Calculated properties

Q: What does HSE06 on r2SCAN geometries give for an O atom (bonded to 2 In and 2 Zn at 1.97 to 2.24 Å) in In-Zn-O in the amorphous phase (In:Zn at. ratio 1:1) (quenched, defect-free, sample ID 3) (remark: such values missed their lab check; a learned potential made the glass)?
A: The quadrupole coupling C_Q of ¹⁷O is 2.31 MHz.

Task: estimate the HSE06+rVV10 on r2SCAN+rVV10 geometries result for single Ta atom on freestanding 1T-HfSe2 monolayer with one Se vacancy in the top Se layer (remark: not checked against measurements; may not be converged).
Answer: barrier to pass through the sheet from where it lands (from above) 1.67 eV and barrier to pass through the sheet from where it lands (from below) 2.07 eV

Q: What does hybrid DFT (HSE06) give for interstitial H in a non-crystalline In-Ga-Zn mixed oxide (In:Ga:Zn = 2:3:1 by moles of metal) (mean over 3 sites with 1 Ga around the site, Fermi level at the conduction band minimum, against ½H2) (remark: a learned potential made the glass; not checked against measurements)?
A: The formation energy (charge -1, counting only the hydride at -1) is 1.23 eV.

Task: estimate the DFT (r2SCAN) result for an In atom (bonded to 6 O; 3.93 Å from the defect) at an O vacancy (charge 0; the missing O was bonded to 1 In and 2 Ga; nearest metals Ga at 1.6 Å, Ga at 1.7 Å, In at 2.2 Å, In at 3.3 Å and Ga at 3.5 Å) in In-Ga-O in the amorphous phase (In:Ga at. ratio 1:2) (remark: not checked against measurements; a learned potential made the glass; with the core hole its sign may differ).
Answer: initial-state In 1s binding-energy shift (relative to its element's mean in the defect-free film) -0.53 eV and initial-state In 1s binding-energy shift (relative to the same atom without the defect) -0.03 eV

Q: What does r2SCAN+rVV10//rev-vdW-DF2 give for the surface reaction HCHO_ads → HCO_ads + H_ads on Ir(111) with 13.6 × 10¹⁴ cm⁻² of preadsorbed F (simulation cell of 1.03 nm² in the surface plane) (remark: the same calculation in rev-vdW-DF2 missed its lab check on clean surfaces' barriers; the clean surface's value is doubtful)?
A: The energy of the transition state less that on the clean surface, both relative to the gas is -0.37 eV.

Task: estimate the transition-state theory on rev-vdW-DF2//r2SCAN+rVV10 result for the reaction MoO2Cl2 → MoOCl2* + O* at a full inhibitor layer of HCOOH (bound by HCOOH → CHO2* + ½ H2; 7.2 per nm²) on clean (110) facet of Mo (1.54 nm² periodic slab, gas held at 10 Pa) (remark: not checked against measurements; from a constrained structure, not a true saddle; with estimated vibrations).
Answer: log10 of the reverse rate constant in s⁻¹ (400 °C) 10.4

Task: estimate the PBEsol on HSE06 geometries result for B on Ge's site in α-quartz GeO2 (P3121) (charge 0, spin 1/2, about C1 symmetry, nucleus: O with 1 Ge at 1.78 Å, with the most spin).
Answer: isotropic ¹⁷O hyperfine coupling a -19.8 MHz, axial ¹⁷O hyperfine coupling b (A∥ = a + 2b) -124 MHz, quadrupole coupling eQVzz/h of ¹⁷O -13.1 MHz and net spin on the atom (in its Voronoi cell) 0.865 electrons

Task: estimate the DFT (r2SCAN) result for an O atom (bonded to 3 In; 2.85 Å from the defect) at interstitial H (charge +1; as a hydroxyl; nearest metals Ga at 2.4 Å, In at 2.5 Å, Ga at 2.5 Å, In at 2.5 Å and In at 2.6 Å) in In-Ga-O in the amorphous phase (In:Ga at. ratio 3:1) (remark: such values missed their lab check; a learned potential made the glass; the structure isn't a minimum in HSE06).
Answer: quadrupole coupling C_Q of ¹⁷O 6.22 MHz and field-gradient asymmetry η 0.24

Task: estimate the r2SCAN-D4/SMD//B3LYP-D4 result for aqueous-phase B–O bond scission by HF2⁻ in the borosilicate glass model cluster [B(OH)3-OSiH3]⁻ (3 extra explicit H2O, [etchant] = 1 M, dissociative mechanism) (remark: this method missed its lab check; the change with temperature is unreliable; continuum solvation is poor at so high a charge).
Answer: log10 of the Eyring rate per bond in s⁻¹ (80 °C, 1 mol/L of etchant) 6.9

Task: estimate the B3LYP-D4/C-PCM result for the intermediate in the aqueous cleavage of the Si-H bond of Si(GeH3)(OH)2-H (a cluster model of SiGe) by HF (3 further explicit waters, etchant at 1 mol/L, associative path; at this point: adduct).
Answer: Si-H distance (bond to the leaving group) 1.489 Å, Si-F distance (new bond) 1.776 Å and angle between the new bond and the bond to the leaving group 88 degrees

Q: What does DD-r2SCAN give for vanadium (V, which isn't a vacancy) on Si's site in diamond cubic Si (Fd-3m) (in its lowest form at each charge)?
A: The relaxation volume (charge -1, Fermi level at the valence band top) is 6.4 Å³, the relaxation volume (charge -1, Fermi level at the conduction band bottom) is 9.1 Å³, the slope of the formation energy with tensile biaxial strain in the (001) plane (charge -1, Fermi level at the valence band top) is -50 meV/% and the slope of the formation energy with tensile strain under uniaxial stress along [110] (charge -1, Fermi level at the valence band top) is -23 meV/%.

Q: What does r2SCAN+rVV10 give for an MFM capacitor at 0 V (ferroelectric: tetragonal P4mm BaTiO3 (001), both electrodes: Cr (001)) (16 cation planes thick, ending in TiO2 below and BaO above, bcc Cr strained to fit the film, single domain, polarized away from the top interface, planes counted from the interface that the polarization points away from) (remark: not checked against measurements; an interface reacted)?
A: The density of states at the Fermi level in cation plane 7 is 0.0032 per eV per cation, the density of states at the Fermi level in cation plane 8 is 0.19 per eV per cation, the density of states at the Fermi level in cation plane 9 is 0.0023 per eV per cation, the density of states at the Fermi level in cation plane 10 is 0.17 per eV per cation, the density of states at the Fermi level in cation plane 11 is 0.0022 per eV per cation and the density of states at the Fermi level in cation plane 12 is 0.19 per eV per cation.